With r2SCAN, we obtain for tetragonal scandium nickel borocarbide (ScNi2B2C) (I4/mmm, No. 139) an energy of formation of -0.5 eV/atom.
Calculations on orthorhombic Co-Ni-Al compound Co2Ni3Al4 (Cmmm, No. 65) with r2SCAN yield an energy of formation of -0.6 eV/atom.
With r²SCAN+D4, we obtain for ThZrIr2Sb2 (I-42d) an energy of formation of -1.0 eV/atom.
Calculations on orthorhombic Sr-Pt-Cd compound SrPtCd (Pnma, No. 62) with PBE yield an energy of formation of -0.7 eV/atom.
Calculations on tetragonal Pd-Cu-Zn compound PdCuZn2 (P4/mmm, No. 123) with r2SCAN yield an energy of formation of -0.3 eV/atom.
With r2SCAN, we obtain for tetragonal silver copper zinc bromide AgCuZnBr4 (I-4, No. 82) an energy of formation of -0.7 eV/atom.
With r2SCAN, we obtain for monoclinic Pt3Si an energy of formation of -0.5 eV/atom. When Pt3Si (phase not stated) is measured, the formation enthalpy is -211 kJ/mol (298 K).
With PBEsol, we obtain for zircon-type neodymium chromate(V) an energy of formation of -2.6 eV/atom.
With r²SCAN+rVV10, we obtain for trigonal Cu2PbGeS4 (P3121, No. 152) an energy of formation of -0.5 eV/atom.
With r²SCAN+rVV10, we obtain for cubic Ni-Ga compound Ni3Ga7 (Im-3m, No. 229) an energy of formation of -0.3 eV/atom.
Calculations on α-PtZr with r2SCAN yield an energy of formation of -1.2 eV/atom. Experiment gives PtZr (Cmcm) a formation enthalpy of -190 kJ/mol.
With r2SCAN, we obtain for orthorhombic lithium lanthanum titanium oxide LiLaTi2O6 (Cmcm, No. 63) an energy of formation of -3.3 eV/atom.
With r2SCAN, we obtain for trigonal lead niobium sulfide PbNbS2 (P-3m1, No. 164) an energy of formation of -1.0 eV/atom.
Calculations on CsNiAs (Pnma) with r2SCAN yield an energy of formation of -0.4 eV/atom.
Calculations on tetragonal CdAg2SiS4 (I-42m, No. 121) with r2SCAN yield an energy of formation of -0.6 eV/atom.
Calculations on hexagonal CuLa3GeSe7 (P63, No. 173) with r2SCAN yield an energy of formation of -1.6 eV/atom.
With r²SCAN+rVV10, we obtain for tetragonal thallium tin iodide TlSn2I5 (I4/mcm, No. 140) an energy of formation of -0.6 eV/atom.
With r²SCAN+rVV10, we obtain for rhombohedral Ca2AsI (R-3m, No. 166) an energy of formation of -1.7 eV/atom.
With r2SCAN, we obtain for monoclinic potassium bismuth copper sulfide KBi2CuS4 (P21/m, No. 11) an energy of formation of -0.6 eV/atom.
Calculations on NdRuSi2 (P21/m) with r2SCAN yield an energy of formation of -0.9 eV/atom.
Calculations on Zr2CdC (P63/mmc) with r²SCAN+rVV10 yield an energy of formation of -0.6 eV/atom.
With r2SCAN, we obtain for KTmS2 (R-3m) an energy of formation of -2.2 eV/atom.
Calculations on rhombohedral radium actinium rhodium oxide Ra3AcRhO6 (R-3c, No. 167) with r2SCAN yield an energy of formation of -2.5 eV/atom.
With r2SCAN, we obtain for orthorhombic lithium strontium oxide Li2SrO2 (Pnma, No. 62) an energy of formation of -2.3 eV/atom.